First-principles data

Within ωB97X-D3(BJ), gaseous GeCl3(dmp) (name: trichloro(3-dimethylaminopropyl)germane) is found to have a shortest center-to-ligand Ge-Cl distance of 2.134 Å, a center-to-ligand d_max(Ge–Cl) of 2.167 Å, a center–ligand internuclear distance R(Ge–C) of 1.939 Å, a distance between Ge and N of 2.878 Å, a smallest C–Ge–Cl bond angle of 102 degrees and a widest angle at germanium between Ge–C and Ge–Cl bonds of 119 degrees.
gaseous GeCl2(thf)⁻ (doublet, in loosely held pieces, anion of: dichloro(tetrahydrofuran)germanium) was studied in ωB97X-D3(BJ), where its smallest Ge–Cl separation equals 2.313 Å and its distance between Ge and O equals 4.897 Å.
gaseous GeCl3(NC4H8)⁻ (doublet, anion of: trichloro(pyrrolidino)germane) was studied in ωB97X-D3(BJ), where its shortest center-to-ligand Ge-Cl distance equals 2.260 Å, its center-to-ligand d_max(Ge–Cl) equals 2.369 Å, its distance between Ge and N equals 1.857 Å, its narrowest Cl–Ge–Cl angle equals 102 degrees, its largest chlorine–germanium–chlorine bond angle equals 148 degrees and its smallest Cl–Ge–N bond angle equals 98 degrees.
gaseous GeCl3(dmae) (dmae: 2-dimethylaminoethoxo) was studied in PBE0-D3(BJ), where its closest Ge-Cl separation between the central atom and its ligands equals 2.161 Å, its upper end of the range of central Ge to ligand Cl distances equals 2.172 Å, its d(Ge-O), centre to ligand equals 1.774 Å, its d(Ge-N), centre to ligand equals 2.324 Å, its intrinsic atomic orbital (IAO) charge of the central Ge atom equals 1.14 e and its Q_Bader of the central Ge equals 2.11 e.
gaseous GeCl3(hfac) (hfac: hexafluoroacetylacetonato) was studied in PBE0-D3(BJ), where its closest Ge-Cl separation between the central atom and its ligands equals 2.098 Å, its upper end of the range of central Ge to ligand Cl distances equals 2.120 Å, its closest Ge-O separation between the central atom and its ligands equals 1.794 Å, its upper end of the range of central Ge to ligand O distances equals 2.699 Å, its intrinsic atomic orbital (IAO) charge of the central Ge atom equals 1.20 e and its Q_Bader of the central Ge equals 2.14 e.
Within PBE0-D3(BJ), gaseous GeCl2(OMe2) is found to have a closest Ge-Cl separation between the central atom and its ligands of 2.221 Å, an upper end of the range of central Ge to ligand Cl distances of 2.237 Å, a d(Ge-O), centre to ligand of 2.210 Å, an intrinsic atomic orbital (IAO) charge of the central Ge atom of 0.58 e and a Q_Bader of the central Ge of 1.17 e.
Within PBE0-D3(BJ), gaseous [GeCl2]2 is found to have a closest Ge-Cl separation between the central atom and its ligands of 2.188 Å, an upper end of the range of central Ge to ligand Cl distances of 2.461 Å, an intrinsic atomic orbital (IAO) charge of the central Ge atom of 0.57 e, a Q_Bader of the central Ge of 1.16 e and an interatomic distance between the two central atoms of 3.383 Å.
gaseous GeCl3I⁻ (doublet, anion of: trichloroiodogermane) was studied in ωB97X-D3(BJ), where its shortest center-to-ligand Ge-Cl distance equals 2.218 Å, its center-to-ligand d_max(Ge–Cl) equals 2.287 Å, its distance between Ge and I equals 2.793 Å, its angle Cl-Ge-Cl equals 101 degrees, its smallest Cl–Ge–I bond angle equals 104 degrees and its widest angle at germanium between Ge–Cl and Ge–I bonds equals 141 degrees.
Within ωB97X-D3(BJ), gaseous GeCl3(OAc)⁺ (doublet, cation of: (acetato)trichlorogermane) is found to have a shortest center-to-ligand Ge-Cl distance of 2.067 Å, a center-to-ligand d_max(Ge–Cl) of 2.117 Å, a shortest center-to-ligand Ge-O distance of 1.864 Å, a center-to-ligand d_max(Ge–O) of 3.103 Å, a narrowest Cl–Ge–Cl angle of 114 degrees and a largest chlorine–germanium–chlorine bond angle of 117 degrees.
Within ωB97X-D3(BJ), gaseous GeCl4(NH3)⁺ (doublet, in loosely held pieces, cation of: amminetetrachlorogermanium) (remark: DFT may falsely share the charge between the ion's pieces) is found to have a smallest Ge–Cl separation of 2.075 Å and a distance between Ge and N of 3.680 Å.
gaseous GeCl3(OiPr) (name: trichloro(isopropoxy)germane) was studied in ωB97X-D3(BJ), where its shortest center-to-ligand Ge-Cl distance equals 2.104 Å, its center-to-ligand d_max(Ge–Cl) equals 2.121 Å, its distance between Ge and O equals 1.735 Å, its narrowest Cl–Ge–Cl angle equals 107 degrees, its largest chlorine–germanium–chlorine bond angle equals 110 degrees and its smallest Cl–Ge–O bond angle equals 108 degrees.
gaseous GeCl3(OtBu)⁺ (doublet, cation of: (tert-butoxy)trichlorogermane) was studied in ωB97X-D3(BJ) (remark: the ion is at best metastable), where its shortest center-to-ligand Ge-Cl distance equals 2.072 Å, its center-to-ligand d_max(Ge–Cl) equals 2.084 Å, its distance between Ge and O equals 1.860 Å, its narrowest Cl–Ge–Cl angle equals 114 degrees, its largest chlorine–germanium–chlorine bond angle equals 115 degrees and its smallest Cl–Ge–O bond angle equals 102 degrees.
gaseous GeCl3(OPh)⁻ (doublet, anion of: trichloro(phenoxy)germane) was studied in ωB97X-D3(BJ), where its shortest center-to-ligand Ge-Cl distance equals 2.233 Å, its center-to-ligand d_max(Ge–Cl) equals 2.348 Å, its distance between Ge and O equals 1.820 Å, its narrowest Cl–Ge–Cl angle equals 101 degrees, its largest chlorine–germanium–chlorine bond angle equals 152 degrees and its smallest Cl–Ge–O bond angle equals 93 degrees.